DFT results

Task: estimate the PBEsol result for substitutional Sb on the Nb site at the 1/2⟨111⟩ screw dislocation in Nb (#229) (Burgers vector 1/2⟨111⟩, line along ⟨111⟩, one defect per 8.5 Å of line).
Answer: distance from Sb to its nearest atom (at the core) 2.80 Å, Löwdin charge of Sb (at the core) 0.00 e, distance of its best site from the core's centre 3.2 Å and excess Voronoi volume of its best site in the clean core 0.8 %